DFT results

Task: estimate the PET-OMat-S (machine-learned potential) result for Fe3Ga4Mn [#146].
Answer: incompressibility 114 GPa

Q: What does PET-OMat-S (machine-learned potential) give for BiCo2F9 [#150]?
A: The lowest Γ-point phonon frequency excluding acoustic modes (imaginary reported as negative) is 71.97 1/cm.

Task: estimate the Hartree-Fock+SOC result for IrKSe2 [#164].
Answer: Voigt–Reuss–Hill shear modulus 38.94 GPa, VRH Young's modulus 95.72 GPa, c11 144.8 GPa, c12 35.78 GPa and c13 23.03 GPa

Q: What does r2SCAN give for NaGaAsH [P63mc]?
A: The computed minimum direct band gap is 1.802 eV.